Calculated properties

Crystal & Space group & Case & Theory & Lowest optical-branch frequency at the BZ center (negative for an imaginary mode) [cm⁻¹] \\
\hline
Zr₃VCN & Imm2, No. 44 & on the lattice of Ti3VCN & r2SCAN meta-GGA & 174.7 \\